formula & case & method & remark & result \\
\hline
amorphous indium zinc oxide with an atomic In:Zn ratio of 2:1 & In atom (bonded to 5 O; 3.89 Å from the defect) at interstitial H (charge -1; as H on metal; nearest metals In at 1.9 Å, In at 2.0 Å, Zn at 2.9 Å, In at 3.1 Å and In at 3.1 Å) & r2SCAN & such values missed their lab check, which had only other elements; a learned potential made the glass; usually not the lowest form at this charge & ¹¹⁵In quadrupolar coupling constant C_Q 240 MHz; quadrupole asymmetry parameter η 0.49 \\
amorphous indium zinc oxide with an atomic In:Zn ratio of 5:1 & In atom (bonded to 5 O; 2.85 Å from the defect) at two interstitial H from a split H2 (charge 0; as one H on metal and a hydroxyl; the metals nearest to either H are In at 1.8 Å, Zn at 2.3 Å, Zn at 2.4 Å, In at 2.8 Å and In at 2.8 Å) & r2SCAN & such values missed their lab check, which had only other elements; a learned potential made the glass & ¹¹⁵In quadrupolar coupling constant C_Q -251 MHz; quadrupole asymmetry parameter η 0.36 \\
amorphous phase of In-Ga-Zn-O with 3:1:1 cation stoichiometry & In atom (bonded to 5 O at 2.08 to 2.16 Å), quenched structure 8, no defects & LAK on r2SCAN geometries & such values missed their lab check, which had only other elements; a learned potential made the glass & ¹¹⁵In quadrupolar coupling constant C_Q 205 MHz \\
amorphous indium gallium oxide with an atomic In:Ga ratio of 2:1 & In atom (with a share of the trapped electrons; neighbours O at 2.08, 2.15, 2.27 and 2.33 Å; nearest metal In at 2.83 Å; 1.94 Å from the defect) at an O vacancy (charge 0; the missing O was bonded to 2 In and 1 Ga; nearest metals In at 1.7 Å, In at 1.9 Å, Ga at 2.0 Å, In at 3.6 Å and In at 3.8 Å) & LAK on r2SCAN geometries & such values missed their lab check, which had only other elements; a learned potential made the glass & ¹¹⁵In quadrupolar coupling constant C_Q -274 MHz; quadrupole asymmetry parameter η 0.52 \\